Simulation summary

When the metal atom (of those within 4 Å) whose 1s level changes most at an O vacancy (charge +2) in a-In-Zn-O (cation ratio In:Zn = 1:1) is calculated with HSE06 on r2SCAN geometries (remark: such values missed their lab check, which had only other elements; a learned potential made the glass; some sites aren't minima in HSE06; some sites include a lasting rearrangement of the glass), the size of the quadrupole coupling C_Q of ¹¹⁵In (mean over 15 sites where that is In) is 288 MHz, the size of the quadrupole coupling C_Q of ¹¹⁵In (lowest of 15 sites where that is In) is 183 MHz, the size of the quadrupole coupling C_Q of ¹¹⁵In (highest of 15 sites where that is In) is 421 MHz, the scatter (1σ) of the size of the quadrupole coupling C_Q of ¹¹⁵In (over 15 sites where that is In) is 77 MHz, the size of the quadrupole coupling C_Q of ¹¹⁵In (mean over the 5 sites where it's bonded to 4 O) is 316 MHz and the size of the quadrupole coupling C_Q of ¹¹⁵In (mean over the 8 sites where it's bonded to 5 O) is 269 MHz. When the nearest metal to an H on metal at an O vacancy holding two H (charge 0) in amorphous oxide with a metal composition of In:Ga:Zn = 3:2:1 is calculated with LAK on r2SCAN geometries (remark: such values missed their lab check, which had only other elements; a learned potential made the glass), the size of the quadrupole coupling C_Q of ¹¹⁵In (mean over 6 sites where that is In) is 293 MHz, the size of the quadrupole coupling C_Q of ¹¹⁵In (lowest of 6 sites where that is In) is 103 MHz, the size of the quadrupole coupling C_Q of ¹¹⁵In (highest of 6 sites where that is In) is 438 MHz and the scatter (1σ) of the size of the quadrupole coupling C_Q of ¹¹⁵In (over 6 sites where that is In) is 132 MHz. We ran r2SCAN on the nearest metal to an H on metal at interstitial H (charge -1) in amorphous oxide with a metal composition of In:Ga:Zn = 4:1:1 (remark: such values missed their lab check, which had only other elements; a learned potential made the glass; some sites aren't minima in HSE06; some sites include a lasting rearrangement of the glass; most sites probably have a lower form) and found that its size of the quadrupole coupling C_Q of ¹¹⁵In (mean over 15 sites where that is In) is 254 MHz, its size of the quadrupole coupling C_Q of ¹¹⁵In (lowest of 15 sites where that is In) is 167 MHz, its size of the quadrupole coupling C_Q of ¹¹⁵In (highest of 15 sites where that is In) is 377 MHz, its scatter (1σ) of the size of the quadrupole coupling C_Q of ¹¹⁵In (over 15 sites where that is In) is 66 MHz and its size of the quadrupole coupling C_Q of ¹¹⁵In (mean over the 9 sites where it's bonded to 4 O and 1 H) is 239 MHz.